Computed values

| crystal | case | functional | remark | 0 K thermochemical threshold energy [eV] |
|---|---|---|---|---|
| dissociative attachment process e + CClBr → Br⁻ + CCl in the gas phase | - | r2SCAN-D4//ωB97X-D3(BJ) | not checked against measurements | -0.62 |
| electron-impact fragmentation of CuCl(OH₂) gas into the cation Cu(OH₂)⁺ and the atomic anion Cl⁻ | - | r2SCAN-D4//ωB97X-D3(BJ) | not checked against measurements | 7.79 |
| gas-phase dissociative ionization e⁻ + In(iPr)2 → In(iPr)⁺ + iPr + 2 e⁻ | - | r2SCAN-D4//ωB97X-D3(BJ) | not checked against measurements | 7.17 |
| the gas-phase dissociative electron attachment e⁻ + HfCp2(OH)2 → HfCp2(OH) + OH⁻ | - | ωB97M-V//ωB97X-D3(BJ) | not checked against measurements | 3.15 |
| gas-phase dissociative ionization e⁻ + IrCp(CO)(SMe2) → IrCp(CO) + Me2S⁺ + 2 e⁻ | - | r2SCAN-D4//ωB97X-D3(BJ) | not checked against measurements; a ground state's spin is unsure | 10.53 |
| electron-induced dipolar dissociation of gaseous C₂F₃Cl into CFCl⁺ and CF₂⁻ | parent molecule: chlorotrifluoroethylene | B2GP-PLYP-D3(BJ)//ωB97X-D3(BJ) | not checked against measurements | 13.35 |
| gas-phase dissociative ionization e⁻ + BMe2(PH3) → BMe(PH3)⁺ (rearranged) + CH3 + 2 e⁻ | - | B2GP-PLYP-D3(BJ)//ωB97X-D3(BJ) | not checked against measurements; a structure keeps a stray imaginary mode | 9.51 |
| gas-phase dissociative electron attachment e⁻ + SiMe3(dmae) → SiMe2(dmae)⁻ + CH3 | dmae: 2-dimethylaminoethoxo | ωB97M-V//ωB97X-D3(BJ) | not checked against measurements | 2.99 |
| the gas-phase dissociative electron attachment e⁻ + ZnEt(CF3) → ZnEt⁻ + CF3 | - | B2GP-PLYP-D3(BJ)//ωB97X-D3(BJ) | not checked against measurements | 2.36 |
| gas-phase dissociative ionization e⁻ + MeC≡CMe → CH3CC + CH3⁺ + 2 e⁻ | parent molecule: 2-butyne | r2SCAN-D4//ωB97X-D3(BJ) | - | 15.29 |
| gas-phase dissociative ionization e⁻ + Ta(tBu)Cl4 → Ta(tBu)Cl3 + Cl⁺ + 2 e⁻ | - | ωB97M-V//ωB97X-D3(BJ) | not checked against measurements | 16.59 |
| gas-phase dissociative electron attachment e⁻ + Te(vinyl)Cl → Te(vinyl) + Cl⁻ | - | B2GP-PLYP-D3(BJ)//ωB97X-D3(BJ) | not checked against measurements | -0.96 |